Formula; Space group; Case; Method; Remark; Result
Sc2SiAs; I41/amd, no. 141; -; r2SCAN; -; bulk modulus K 94 GPa
LaRu2Ge2; I4/mmm; -; PBEsol; -; "rigidity modulus 64 GPa; Young's modulus 166 GPa"
LiNbIrAl; F-43m, no. 216; -; r2SCAN+rVV10; -; "rigidity modulus 103 GPa; Young's modulus 260 GPa"
RbSr3AsI4; P21/m, no. 11; Te atom occupying an I lattice site (TeI); the study of a defect (r2SCAN, along one configuration coordinate); -; "full width at half maximum of the defect emission at room temperature 0.40 eV; Huang–Rhys parameter S of the defect center 36.4"
CsSmS2; P63/mmc, no. 194; -; r2SCAN+rVV10; -; volume per atom 30 Å3/atom
MgTaIrZn; F-43m, no. 216; (210) facet; r2SCAN; may be polar; surface energy 2.1 J m⁻²
Pt2Zn; Pnma, no. 62; -; r2SCAN; -; bulk modulus K 218 GPa
MgZnS2; Pna21; -; r2SCAN; -; calculated direct gap Eg^dir 3.49 eV
VNiSi; P-62m, no. 189; -; r2SCAN; -; ΔHf -0.6 eV per atom
LiTiV2F15; P21, no. 4; -; r2SCAN+U+rVV10; -; total magnetic moment per atom 0.0 μB per atom
GaAlN2; R3m, no. 160; -; HSE06; -; "calculated direct gap Eg^dir 3.88 eV; calculated band gap with SOC 3.88 eV; density ρ 4.76 g/cm³; ΔE vs. competing phases 24 meV atom⁻¹"
Nb2RuPt; P4/mmm, no. 123; -; r2SCAN; -; ΔHf -0.5 eV per atom
Pb2La2O7; Fd-3m, no. 227; -; r2SCAN; -; volume per atom 15 Å3/atom
HfS2; Pnma, no. 62; -; r2SCAN+rVV10; -; total magnetic moment per atom 0.0 μB per atom
CuMg23Cd7GaO32; Cm, no. 8; -; r2SCANh; -; calculated bandgap energy 1.2 eV
Cu2Be3O5; I-4m2, no. 119; (100) facet; r2SCAN+U; may be polar; surface energy 1.5 J m⁻²
Ca2W3O8; Cm, no. 8; -; r2SCAN+U; -; "rigidity modulus 61 GPa; Young's modulus 161 GPa"
Cu2AuZn2; I4/mmm, no. 139; -; r2SCAN; -; density of states at the Fermi energy 0.248 per eV per atom
Li2CoNiAl4; P4/mmm; -; PBEsol; -; "largest local moment 0.35 μ_B; saturation magnetisation μ_0M_s 0.00 T; magnitude of the spin polarisation of the Fermi-level density of states 0.00 %; magnetic energy difference ΔE = E_other − EFM (lowest-energy other order) -5 meV per magnetic atom"
Cd6(SH)S5Cl; Pmc21, no. 26; (010) facet; HSE06, as a correction to r2SCAN+rVV10; -; "HSE06 ionization potential 8.11 eV; depth of the HSE06 conduction band edge below the vacuum level at the most stable surface 5.75 eV"
Pd3Bi4; C2/m; (20-1) surface; r2SCAN; -; work function Φ 4.1 eV
Y3NiPd; R3, no. 146; interstitial H (H_i); r2SCAN; -; "binding energy of an extra hydrogen atom to the host lattice 1.08 eV; relaxation volume of one H interstitial 0.7 Å3; change in total magnetization of the cell upon insertion of one H atom 1.15 μ_B"
Zr3AlSi5; Cmcm; (301) surface; r2SCAN; -; surface energy 1.7 J m⁻²
ZrSnO4; P21212; -; PBEsol; -; calculated direct gap Eg^dir 3.10 eV